Cu4AuHgSb2S8 (Amm2) / DFT (r2SCAN) / average DOS within approximately ±0.4 eV of the Fermi level: 0.312 states/eV per atom / ΔH_mix relative to AuCu2SbS4 (I-42m) and HgCu2SbS4 (I-42m): 5.226 meV atom⁻¹
Chevrel-phase TlMo6S8, Se atom occupying a S lattice site (3-fold site), 1 in every 16 substituted / GFN1-xTB (tight binding) / average DOS within approximately ±0.4 eV of the Fermi level: 1.022 states/eV per atom
MnZr3Sc3As2 (P31m) / AM05 / average DOS within approximately ±0.4 eV of the Fermi level: 1.147 states/eV per atom
TaW2MoAs6 (Cm), neutral W vacancy (8-fold site), 30-atom cell / MS-B86bl / average DOS within approximately ±0.4 eV of the Fermi level: 0.427 states/eV per atom
L12 TiPd3 (Pm-3m), Au substituting for Ti, 1 in 8 / hybrid DFT (HSE06) (remark: doubtful) / average DOS within approximately ±0.4 eV of the Fermi level: 0.177 states/eV per atom
RuAsO4 (I41md), neutral Ru vacancy, periodic cell with 24 atoms / DFT (r2SCAN) / average DOS within approximately ±0.4 eV of the Fermi level: 0.366 states/eV per atom
Cu3Au-type Ir3V, Li atom occupying a vanadium lattice site, 1 in every 8 substituted / hybrid DFT (HSE06) / average DOS within approximately ±0.4 eV of the Fermi level: 0.388 states/eV per atom
1T-NbS2, N atom occupying a S lattice site, 1 in every 18 substituted / r2SCAN+D3(BJ) / average DOS within approximately ±0.4 eV of the Fermi level: 0.422 states/eV per atom
Ga6NAs4Sb (Cm), neutral Ga self-interstitial, periodic cell with 36 atoms / r2SCAN+SOC / average DOS within approximately ±0.4 eV of the Fermi level: 0.131 states/eV per atom
L11 CuPt, Ge atom occupying a Pt lattice site, 1 in every 16 substituted / HISS / average DOS within approximately ±0.4 eV of the Fermi level: 0.335 states/eV per atom
Al2BaGe2 (I4/mmm) / SOGGA / average DOS within approximately ±0.4 eV of the Fermi level: 0.251 states/eV per atom
AlWTa2C2 (P3m1), neutral W vacancy (6-fold site), periodic cell with 48 atoms / TASK / average DOS within approximately ±0.4 eV of the Fermi level: 0.239 states/eV per atom
Ni2YCaAs2 (P-3m1) / mTASK / average DOS within approximately ±0.4 eV of the Fermi level: 0.408 states/eV per atom
Pt12Te15I (R3m) / DFT-PBEsol / average DOS within approximately ±0.4 eV of the Fermi level: 0.345 states/eV per atom
Rh4SiP (R-3m), As atom occupying a P lattice site, 1 in every 4 substituted / r2SCAN+D3(BJ)-ATM / average DOS within approximately ±0.4 eV of the Fermi level: 0.505 states/eV per atom
Al6Cu2CoIr (P3m1) / r2SCAN+rVV10 / average DOS within approximately ±0.4 eV of the Fermi level: 0.265 states/eV per atom